Calculated properties

F in place of O in the a-HfO₂ stack between TiN(001) electrodes, 4.5 Å from the electrode's outer plane at interface 1, in the amorphous HfO2, at a site bonded to 3 Hf, 8.6×10¹³ per cm² / DFT-HSE06 (remark: one site in one model; includes a wider rearrangement of the stack; only its sign was checked against measurements) / change in n-type Schottky barrier height, ΔSBH_n (positive with rising EWF) -0.09 eV